{"formula": "CdGa4ON4", "sg": "P63mc", "xc": "r²SCAN", "mass per unit volume [g/cm³]": 6.34, "ΔE vs. competing phases [meV per atom]": 41, "crystal binding energy relative to isolated atoms [eV/atom]": 4.16}
{"formula": "BaAcH4", "sg": "P4/mmm", "xc": "r²SCAN", "mass per unit volume [g/cm³]": 5.41, "ΔE vs. competing phases [meV per atom]": 30, "crystal binding energy relative to isolated atoms [eV/atom]": 3.12, "density of states at the Fermi energy [per eV per atom]": 0.30}
{"formula": "AgCuHgGeTe4", "sg": "I-4", "xc": "r²SCAN", "mass per unit volume [g/cm³]": 6.52, "ΔE vs. competing phases [meV per atom]": 2, "crystal binding energy relative to isolated atoms [eV/atom]": 2.66, "density of states at the Fermi energy [per eV per atom]": 0.03}
{"formula": "YMn2H", "sg": "C2/m", "xc": "PBEsol", "mass per unit volume [g/cm³]": 6.53, "ΔE vs. competing phases [meV per atom]": 260, "density of states at the Fermi energy [per eV per atom]": 0.68}
{"formula": "InGaAsP", "sg": "R3m", "xc": "r2SCAN+rVV10", "mass per unit volume [g/cm³]": 5.02, "ΔE vs. competing phases [meV per atom]": 88, "crystal binding energy relative to isolated atoms [eV/atom]": 3.42}
{"formula": "PoO2", "sg": "P42/mmc", "xc": "r²SCAN", "mass per unit volume [g/cm³]": 8.50, "ΔE vs. competing phases [meV per atom]": 422, "crystal binding energy relative to isolated atoms [eV/atom]": 3.25, "density of states at the Fermi energy [per eV per atom]": 0.15, "measured": "PoO2 (cubic, Fm-3m): density 8.9 g/cm³ (298 K)"}
{"formula": "CsGa2SbTe2", "sg": "P-4m2", "xc": "r2SCAN+rVV10", "mass per unit volume [g/cm³]": 5.35, "ΔE vs. competing phases [meV per atom]": 51, "crystal binding energy relative to isolated atoms [eV/atom]": 3.06}
{"formula": "ZnCo2O4", "sg": "Fd-3m", "xc": "r2SCAN+U", "mass per unit volume [g/cm³]": 6.25, "ΔE vs. competing phases [meV per atom]": -47}